Computed values

With r²SCAN, we obtain for Ni<sub>3</sub>Pt (Pnma, #62) a worst-axis ρ<sub>0λ</sub> of 12.2 ×10⁻¹⁶ Ω m² and a current spin polarisation P of 41 %.
Calculations on rock salt YTe (Fm-3m, #225) with r2SCAN+rVV10 yield a reflectivity (450 nm) of 9 %, a reflectivity (550 nm) of 27 %, a reflectivity (633 nm) of 48 % and a reflectivity (650 nm) of 52 %.